Computed values

| Crystal | Space group | System | Theory | Remark | Result |
|---|---|---|---|---|---|
| hydroxyl-terminated α-Al2O3(0001) at a bridging OH coverage of 15.3 nm⁻² | - | O atom (in a molecule with no bond to the surface; bonded to C; accepting 3 H bonds from O) of intact adsorbed hexafluoroacetylacetone (enol), areal coverage of 0.73 per square nanometer | PBEsol ΔSCF on r2SCAN+rVV10 geometries | its lab check passed, but had no case like this; at best metastable, as a reacted form is lower; less sure, as electrons probably drifted into a level that the hole pulls down; a charge-transfer final state, so the main line may lie higher | BE(O 1s) relative to E_vac of the surface prior to adsorption (single-line experimental calibration) 537.30 eV; O 1s core-level shift with respect to the substrate line 2.96 eV |
| amorphous InGaZnO4 of low density (4.75 g/cm³) | - | In atom (bonded to 6 O; 2.78 Å from the defect) at interstitial H (charge +1; as a hydroxyl; nearest metals In at 2.8 Å, In at 2.8 Å, Ga at 2.8 Å, In at 2.9 Å and Ga at 2.9 Å) | HSE06 on r2SCAN geometries | such values missed their lab check, which had only other elements; a learned potential made the glass | C_Q(¹¹⁵In) 231 MHz |
| In-Ga-Zn oxide (amorphous, 5:1:3 metal atomic ratio) | - | In atom (neighbours O at 2.09, 2.10, 2.18, 2.27, 2.33 and 2.40 Å; nearest metal Zn at 3.08 Å), pristine structure from quench run 4 | LAK ΔSCF on r2SCAN geometries | not checked against measurements; a learned potential made the glass | ΔEB(In 3d) with respect to the pristine-film In average -0.23 eV |
| SiMe3(NMe2) adsorbed on Si(111), with one CH3 on each top Si atom | - | non-dissociative adsorption, θ = 0.87 nm⁻² | r2SCAN+rVV10 | not checked against measurements | Ead (negative values indicate attraction to the surface) -0.43 eV |
| gaseous AsH2Me | - | - | PBE0-D3(BJ) | - | molecular dipole moment 0.90 D; HOMO level -7.29 eV; theoretical energy difference between the LUMO and the HOMO 6.93 eV; E_ZPVE 137.3 kJ/mol; entropy at 298 K and standard pressure 272 J/(mol K); wavenumber of the strongest IR-active mode in the harmonic approximation 2191 cm⁻¹ |
| the reaction SiHCl2* → SiHCl* + Cl* on Si-terminated IrSi(011) (axes b < a < c) | - | - | r2SCAN+rVV10//rev-vdW-DF2 | not checked against measurements | reaction energy with each species adsorbed separately -0.44 eV |
| reaction Rh(hfac)* + O* → Rh* + CF3C(O)2CHC(CF3)O* on Rh(211) | - | hfac: hexafluoroacetylacetonate | optB88-vdW//rev-vdW-DF2 | the same calculation in rev-vdW-DF2 missed its lab check | activation energy Ea (reference: reactants adsorbed separately) 1.60 eV |
| H atom loss from gaseous C2H5 to form C2H4 | - | parent molecule: ethyl radical | r2SCAN-D4//ωB97X-D3(BJ) | not checked against measurements | energy required to break the bond at T = 0 K 1.76 eV |
| monoclinic gallium sesquioxide | - | tellurium substituting for oxygen, O site with Ga coordination number 4 and average bond distance 2.01 Å, supercell moment 0 μB for charge +6, 1 μB for charge +5, metastable atomic arrangement for charge +5 | HISS | it has rearranged away from the named sites; the same atoms are lower as another defect; one charge is never the lowest (negative U); an unsure charge correction | mass-weighted structural difference ΔQ = (Σ mi ΔR_i²)^½ between charge states +6 and +5 5.05 amu^½ Å; largest shift in atomic position between the relaxed +6 and +5 charge states 0.64 Å |
| ML PtS2 atop polar ML CuInP2S6 | - | √3×√3 on 1×1 cells, rotated by 30°, the polar layer strained to fit, as the polar layer's dipole switches from away from PtS2 to toward it | rev-vdW-DF2 | not checked against measurements | area-normalized energy change -2.32 meV Å⁻²; change in the electric potential rise from the lower to the upper vacuum region 1.106 V; conduction-band offset shift Δ[Ec(PtS2) − Ec(polar layer)] -0.891 eV; change in the atom-averaged electrostatic potential difference V(PtS2) − V(polar layer) 0.718 V |
| Lu3Ge4 | Cmcm | r²SCAN geometry, a < b < c setting | r2SCAN with spin–orbit coupling + Boltzmann transport with a constant mean free path | the same calculation in r2SCAN missed its lab check | low-field ordinary Hall constant at 295 K for a field applied along the a direction (positive if hole-like) 1.50 ×10⁻¹⁰ m³/C; ordinary Hall coefficient for B ∥ b and ωcτ ≪ 1 at 295 K (RH < 0 for electrons) 10.5 ×10⁻¹⁰ m³/C; initial slope dρ_H/dB of the ordinary Hall resistivity at 295 K for B ∥ c (negative if electron-like) 6.07 ×10⁻¹⁰ m³/C; ordinary Hall coefficient R0 in the weak-field limit at 295 K, averaged over directions (negative for electron-like carriers) 6.02 ×10⁻¹⁰ m³/C |
| excess Mo atom in non-crystalline TiO2 | - | +6 charge state, average over supercells | RPA on r2SCAN's orbitals | not checked against measurements; a learned potential made the glass; a saddle is unconfirmed; a lower path may be missing; from 1 of 3 cells | migration-barrier difference from r2SCAN for moving 10 Å out of the lowest-energy site -0.30 eV |
| gaseous HfH2Cl⁻ | - | singlet, anion of: chlorodihydridohafnium | PBE0-D3(BJ)//ωB97X-D3(BJ) | - | triplet energy relative to the singlet (without ZPE) 0.11 eV |
| aqueous cleavage of the Si-F bond of Si(OSiH3)2(OH)-F (a cluster model of fluorinated SiO2) by OH⁻ | - | with 3 extra explicit water molecules and 1 M etchant, via an associative route other than the lowest route identified | ωB97M-V/C-PCM//B3LYP-D4 | this method missed its lab check | ΔG‡ at 25 °C (maximum rise in G from the reactants or any prior minimum) 57.9 kJ/mol |
| gaseous SiH(NsBu2)⁺ | - | doublet, cation of: (di-sec-butylamido)hydridosilicon | ωB97X-D3(BJ) | - | centre-to-ligand Si–H distance 1.492 Å; distance between Si and N 1.668 Å; θ(H–Si–N) 116 deg |
| α-quartz silicon(IV) oxide | P3_221 | tin-carbon pair (Sn_Si–C_Si), charge +1, spin 1/2, about C1 symmetry, nucleus: Si with 4 O at 1.61 to 1.62 Å, 3.44 Å from the atom with the most spin | DFT-HSE06 | - | Voronoi atomic spin population ρ 0.000 electrons |
| the gas-phase dissociation SnCl2(NMe2)2 → SnCl(NMe2)2 + Cl | - | - | ωB97M-V//ωB97X-D3(BJ) | not checked against measurements | energy required to break the bond at T = 0 K 3.71 eV |
| one Bi atom on free-standing graphene with a divacancy whose 4 rim atoms are each terminated by one H | - | - | RPBE on r2SCAN+rVV10 geometries | the same calculation in r2SCAN+rVV10 missed its lab check | −ΔE_ads at the most stable site, relative to the free atom -0.33 eV; transition-state energy relative to the isolated atom, for passage through the sheet 4.01 eV; energy of the lowest-energy site referenced to the adatom on the pristine sheet 0.21 eV; energy change from an adatom on the pristine sheet to the transition state for crossing the sheet 3.89 eV |
| SiHF_ad → SiH_ad + F_ad on δ-Ni2Si (100) (Ni-terminated, axes b < a < c) | - | - | optB88-vdW//rev-vdW-DF2 | not checked against measurements | reaction energy with each species adsorbed separately 0.59 eV |
| zirconium-doped Pca2_1 HfO2 (25% of cation sites) with the dopants filling neighbouring cation planes perpendicular to the polar c axis successively | - | 0 GPa, relaxed Hf24Zr8O64 supercell, single domain, 1-axis on the long axis, 3-axis on the polarization vector as defined from cubic fluorite | DFT (LDA) | not checked against measurements | elastic stiffness C44 94 GPa; elastic stiffness C55 100 GPa; elastic stiffness C66 142 GPa |
| reaction Ru(C6H6)(chd)* → Ru(cyclo[CCHCHCHCHCH])(chd)* + H* on Ru(0001) precovered with 7.5 O per nm² | - | 1.59 nm² cell, chd: 1,3-cyclohexadiene | harmonic transition-state theory on r2SCAN+rVV10//rev-vdW-DF2 | the same calculation in rev-vdW-DF2 missed its lab check on clean surfaces' barriers; the barrier may be too high, as the path starts above the reactants' lowest state; may be too fast, as any rise to the separated fragments isn't counted | log10 of the rate constant of the forward reaction in s⁻¹ at 200 °C 3.7; log10 of the rate constant of the forward reaction in s⁻¹ at 300 °C 5.4; log10 of the rate constant of the forward reaction in s⁻¹ at 400 °C 6.6 |
| bare Cu(111) | - | C atom (bonded to 3 H and C; one of 2 alike) of intact adsorbed iPrOH, coverage 1.14 per nm² | r2SCAN ΔSCF on r2SCAN+rVV10 geometries | not checked against measurements | initial-state part of the C 1s shift (relative to C bonded to 3 H and C in gaseous iPrOH, after adding the adsorbate-free surface's work function) 1.13 eV |
| In-Ga-Zn oxide (amorphous, 2:1:1 metal atomic ratio) | - | O atom (neighbours Zn at 1.99 Å (which has 4 O), Ga at 2.03 Å (5 O), In at 2.13 Å (5 O), In at 2.15 Å (5 O)), defect-free quenched configuration #1, spectral broadening 1 eV, measured ZnO peak used as the energy calibration standard | r2SCAN with a full core hole | not checked against measurements; a learned potential made the glass | O K-edge absorption cross section at the 1st of 4 peaks 1.17 Mb; O K-edge XAS intensity at the top of peak 2 of 4 (as a cross section) 0.71 Mb; O K-edge XAS peak height (absolute cross section, 3rd of 4 peaks) 0.71 Mb; O K-edge absorption cross section at the 4th of 4 peaks 0.34 Mb |
| gas-phase silylation Ir(acac)(cod) + Si2H6 → Ir(SiH3)(cod) + SiH3OC(CH3)(CHC(CH3)(O)) | - | acac: acetylacetonate, cod: 1,5-cyclooctadiene | PBE0-D3(BJ)//ωB97X-D3(BJ) | not checked against measurements; a far lower saddle may exist | enthalpy change at 298 K from the separated reactants to the singlet activated complex of step 2 of 2 34.2 kJ/mol |
| decomposition of surface-bound Ru(PF3)4 to Ru(PF3)3* and PF3* on Ru/Si-terminated CsCl-type RuSi (110) | - | - | harmonic transition-state theory on optB88-vdW//rev-vdW-DF2 | the same calculation in rev-vdW-DF2 missed its lab check on barriers; the saddle has no imaginary mode on a rigid slab | log10 of the rate constant of the forward reaction in s⁻¹ at 200 °C 12.3; log10 of the rate constant of the forward reaction in s⁻¹ at 300 °C 12.3; log10 of the rate constant of the forward reaction in s⁻¹ at 400 °C 12.3; log10 of the reverse rate coefficient in s⁻¹ per surface site at 300 °C, for unit coverages of the reacting species -2.3 |
| pristine RuAl (110) facet | - | surface Ru atom (bonded to 6 Al and 4 Ru, and to Ti and I of the adsorbate; 0.2 Å above the adsorbate-free surface's top heavy atom) beside intact adsorbed TiI4, areal coverage of 1.00 per square nanometer | r2SCAN ΔSCF on r2SCAN+rVV10 geometries | its lab check passed, but had no case like this; partly dissociated, with a bond stretched by over 18%; its calibration, in a metal, may not carry over; at best metastable, as a reacted form is lower | Ru 3d5/2 binding energy (referenced to the Fermi level, calibrated to one measured line) 279.00 eV |
| solution equilibrium C3H6O3 ⇄ C3H5O3⁻ + H⁺ (solvent: water) | - | ligand, in any protonation state: L-lactate | DLPNO-CCSD(T)/CBS//B3LYP-D4 plus ωB97M-V/SMD solvation with no outer waters and a literature proton hydration energy | the same calculation in ωB97M-V/SMD missed its lab check; the method's mean absolute error on like measurements is 3.2 log units | −log₁₀ Ka (T = 25 °C) 6.1 |
| aqueous Si-Ge scission with HF2⁻ as the etching species (SiH(GeH3)(OH)-GeH3 cluster for SiGe) | - | with 3 extra explicit water molecules and 1 M etchant, via an associative route | ωB97M-V/C-PCM//B3LYP-D4 | this method missed its lab check | Gibbs free energy of the reactant complex relative to the separated reactants at 25 °C 22.6 kJ/mol; Gibbs free energy change at 25 °C from the separated reactants to transition state 1 (Si-F bond-forming step) 46.2 kJ/mol; relative Gibbs energy of intermediate 1 (adduct, 25 °C, separated reactants = 0) 29.8 kJ/mol; ΔG_TS2 relative to the free reactants (Si-Ge breaking, T = 25 °C) 41.4 kJ/mol; Gibbs free energy change at 25 °C from the separated reactants to the second intermediate, with the bond broken and a new group bonded to the central atom 38.3 kJ/mol; Gibbs energy ΔG of transition state 3 (silicon–fluorine bond formation) at 25 °C with respect to the reactants at infinite separation 52.0 kJ/mol |
| the reaction CH2CH* → CH2* + CH* on Ni/Si-terminated NiSi(111) | - | - | RPBE//rev-vdW-DF2 | not checked against measurements | reaction energy with each species adsorbed separately 0.48 eV |
| cleavage of the Si–C bond of Si(OSiH3)3–CH3, a molecular model of a low-κ organosilicate dielectric, by a pair of HF molecules in water | - | 3 additional explicit water molecules, 1 M preassociated etchant, associative pathway | ωB97M-V/C-PCM//B3LYP-D4 | this method missed its lab check | Gibbs free energy of the reactant complex relative to the separated reactants at 25 °C 39.1 kJ/mol; free energy of TS1 (Si–F formation with H transfer) relative to the isolated reactants at 25 °C 93.4 kJ/mol; Gibbs free energy of the intermediate (adduct) relative to the separated reactants at 25 °C 84.0 kJ/mol; ΔG‡ of TS2 for Si–C cleavage with 2 H transfers at 25 °C, measured from the separated reactants 190.5 kJ/mol; product-complex free energy at 25 °C, referenced to the free reactants -64.3 kJ/mol |
| an O vacancy near the interface of amorphous Al2O3 on amorphous InGa3Zn2O8 | - | 1.7 Å into the amorphous InGa3Zn2O8 from interface 2, total charge +1, reaction: H in the O vacancy → the vacancy + H on a nearby anion | DFT-r2SCAN | one path at one site in one model; an end point may not be fully relaxed; the path dips below its end; not checked against measurements | reverse barrier 1.46 eV; reaction energy 0.23 eV |
| amorphous In-Zn oxide (In:Zn = 1:5) | - | Zn atom (bonded to 4 O; 3.12 Å from the defect) at an O vacancy holding one H (charge -1; as H on metal; the missing O was bonded to 4 Zn; nearest metals Zn at 1.8 Å, Zn at 1.9 Å, Zn at 2.1 Å, Zn at 2.7 Å and Zn at 3.1 Å) | DFT-r2SCAN | not checked against measurements; a learned potential made the glass; it may ionize in a larger cell; metals trap two of the electrons, and in HSE06 such forms are almost never as stable as charge +1; without the cell's charged background, about 0.2 eV higher per unit of positive charge; with the core hole its sign may differ | Zn 1s binding energy shift without final-state effects, relative to the Zn average in the defect-free film -0.06 eV; ΔEB(Zn 1s, initial state) with respect to the same site in the defect-free cell 0.13 eV |